[LDA on r²SCAN+rVV10 geometries] slab model of the orthorhombic Pca21 ZrO2 (101) surface (free-standing, 8 cation layers), polar axis c, with 1 × (3 O replaced by 2 N) on each face per 37 Å² cell, faces named by its polarization as cut (remark: not checked against measurements): total energy of the corresponding bulk phase relative to the bulk m-phase (P21/c) = 40.1 meV per cation
[HSE06 on r²SCAN+rVV10 geometries] c-HfO2 (100) slab in vacuum (Fm-3m, 6 cation layers), clean surface, symmetry-constrained (remark: not checked against measurements): total energy of the corresponding bulk phase relative to the bulk m-phase (P21/c) = 237.2 meV per cation